First-principles data

At the r²SCAN level, HfZrC (No. 156) shows a magnitude of CQ(Zr) of 4.16 MHz, a highest-frequency Zr NQR line of 1.25 MHz, a zz component of the C electric-field-gradient tensor in its principal axis system of 0.18 ×10²¹ V/m² and an EFG asymmetry parameter η at the C site of 0.00.